rhombohedral lanthanum aluminum oxide, migration of the beryllium interstitial, path: the lowest for long-range travel, charge +2 by r2SCAN meta-GGA (remark: rough, as the host's stress is far from linear; a rival form or path lies close; it may have changed its form; not checked against measurements) → migration energy at +1% strain under uniaxial stress along [100], most favorable orientation 1.038 eV